Computed values

the aqueous cleavage of the Si-N bond of SiF3-NHSi(CH3)3 (a cluster model of SiCN) by OH⁻ (3 further explicit waters, etchant at 1 mol/L, associative path) was studied in ωB97M-V/SMD//B3LYP-D4 (remark: this method missed its lab check; another path, with a much lower barrier, may be taken instead; ωB97M-V's Si-N barriers are far below those from measured etch rates), where its Gibbs free energy barrier at 25 °C (largest rise from the reactants or any preceding minimum) equals 52.3 kJ mol⁻¹ and its lg(k/s⁻¹) per bond from Eyring theory at 25 °C and c(etchant) = 1 mol/L equals 3.6.
An In atom (neighbours O at 2.10, 2.13, 2.16, 2.25 and 2.39 Å; nearest metal Zn at 3.19 Å; 3.67 Å from the defect) at an O vacancy (charge +1; the missing O was bonded to 1 In, 1 Ga and 2 Zn; nearest metals Ga at 2.0 Å, In at 2.1 Å, Zn at 2.7 Å, Zn at 2.8 Å and In at 3.3 Å) in amorphous InGaZnO4 of low density (4.75 g/cm³) was studied in HSE06 on r2SCAN geometries (remark: not checked against measurements; a learned potential made the glass; this method's Ga and In couplings were 30 to 70% too small in two measured radicals; the isotropic part lacks core polarization; this form is never the stable one in HSE06), where its ¹¹⁵In isotropic hyperfine coupling constant equals 768 MHz, its A_min(¹¹⁵In) (hyperfine principal value of smallest magnitude) equals 736 MHz, its ¹¹⁵In A-tensor principal value (middle by absolute value) equals 740 MHz and its principal ¹¹⁵In hyperfine coupling constant of greatest magnitude equals 826 MHz.
Within DFT (PBEsol), an added C atom in PtAl2 in Fm-3m, #225 (Pt-site kick-out, with the displaced Pt kept in the cell) (remark: not checked against measurements; a lower pair with a displaced host atom isn't counted) is found to have an E_f − E_f,min for C sites, Pt-rich limit bounded by zero native defect formation energy of 0.03 eV, an E_f − E_f,min for C sites, Al-rich limit bounded by zero native defect formation energy of 1.23 eV and a relative formation energy of C (most stable site = 0) at chemical potentials midway between the two limits of 0.63 eV.
Within r2SCAN meta-GGA, an O atom (bonded to 1 In and 3 Zn; 3.98 Å from the defect) at interstitial H (charge -1; as H on metal; nearest metals Zn at 1.6 Å, Zn at 1.8 Å, Zn at 2.2 Å, Zn at 3.3 Å and Zn at 3.3 Å) in amorphous In-Zn-O with In:Zn = 1:5 (remark: not checked against measurements; a learned potential made the glass; usually not the lowest form at this charge; includes a lasting rearrangement of the glass; without the cell's charged background, about 0.2 eV higher per unit of positive charge; with the core hole its sign may differ) is found to have an initial-state oxygen 1s core-electron binding energy minus its mean value in the film without defects of -0.38 eV and a change in the atom's initial-state O 1s binding energy on introducing the defect of -0.13 eV.
An added Al atom (bonded to 1 O at 1.83 Å and 4 N at 2.06 to 2.17 Å; in the electrode's outer plane) at Al on Ti's site (in the electrode's outer plane) in a stack of TiN(001)/m-HfO2(010)/TiN(001) (+7.5 O/nm²) was studied in r2SCAN meta-GGA (remark: one small model of the interface), where its q_Bader(Al) in the ground state equals 2.54 e.
Within r2SCAN on HSE06 geometries, a substitutional aluminum impurity at the zirconium site paired with a substitutional fluorine impurity at the oxygen site in HfZrO4 in Pc, #7 (polar orthorhombic phase, Hf and Zr in alternate (001) planes, charge -1, spin 1/2, on the O site with 1 Hf and 2 Zr at a mean 2.11 Å, about C1 symmetry, nucleus: O with 2 Zr at 2.11 to 2.31 Å and 2 Hf at 2.13 to 2.18 Å, 2.31 Å from the atom with the most spin) is found to have an oxygen-17 quadrupole coupling constant (QCC) of -1.08 MHz and an atomic spin population (Voronoi partitioning) of 0.078 electrons.
RuF5* → RuF4* + F* on Ru(0001) precovered with 4.9 C2H5/nm² (supercell area of 1.02 nm²) was studied in rev-vdW-DF2 (remark: this method missed its lab check on clean surfaces' barriers; the layer has a lower arrangement that the search missed; the search may have missed a lower arrangement of the layer; any barrier to entering the layer is left out; further bonds break past the saddle), where its energy of the activated complex relative to the reactant in the gas phase equals -4.15 eV.
Within RPBE on rescaled r2SCAN geometries, a neutral vacancy on the carbon sublattice in Ti3SiC2 in P6_3/mmc, #194 (Δμ_C = 0 relative to the pure element) (remark: not checked against measurements) is found to have a formation enthalpy of 2.25 eV.
Within r2SCAN meta-GGA, an In atom (with a share of the trapped electrons; neighbours O at 2.07, 2.14, 2.15 and 2.15 Å; nearest metal In at 2.95 Å; 4.33 Å from the defect) at interstitial H (charge -1; as a hydroxyl; nearest metals In at 2.4 Å, In at 2.5 Å, In at 2.7 Å, In at 2.9 Å and Ga at 3.2 Å) in amorphous InGaZnO_x (In/Ga/Zn molar ratio 10/1/1) (remark: such values missed their lab check, which had only other elements; a learned potential made the glass; it may ionize in a larger cell; metals trap two of the electrons, and in HSE06 such forms are almost never as stable as charge +1; includes a lasting rearrangement of the glass) is found to have a C_Q (e²qQ/h) of ¹¹⁵In of 210 MHz and an electric-field-gradient (EFG) asymmetry η of 0.49.
Within r2SCAN meta-GGA, a freestanding 0.65 nm (11-20) film of MoP in P-6m2, #187 (slab of 4 atomic layers, ordered H adlayer (5.6 atoms/nm²) on the top surface, 300 K, transport along [1-100]) (remark: not checked against measurements; magnetic here, unlike the bulk, perhaps spuriously; functionals differ widely on its moments) is found to have a Sharvin conductance per unit width with E_F shifted by -0.2 eV of 2.27 G₀/nm, a Sharvin conductance per unit width with E_F shifted by -0.1 eV of 2.72 G₀/nm, a Sharvin conductance per unit width with E_F shifted by +0.1 eV of 2.41 G₀/nm and a Sharvin conductance per unit width with E_F shifted by +0.2 eV of 3.17 G₀/nm.
A tellurium divacancy in CdTe (net charge 0 e) was studied in r2SCAN meta-GGA, where its Te Bader charge averaged over 2 atoms located 5.1 Å from the center of the defect equals -0.60 e, its Te Bader charge averaged over 2 atoms located 5.4 Å from the center of the defect equals -0.60 e, its QTAIM charge of a single Cd atom 5.6 Å away from the defect centre equals 0.57 e, its QTAIM charge of a single Te atom 6.4 Å away from the defect centre equals -0.60 e and its Te Bader charge averaged over 2 atoms located 6.8 Å from the center of the defect equals -0.61 e.
A substitutional niobium impurity at the germanium site in quartz-type GeO2 was studied in DD-RSH-CAM (remark: this method missed its lab check), where its highest thermodynamically stable charge state equals 1 e and its lower limit of the stable charge states equals -1 e.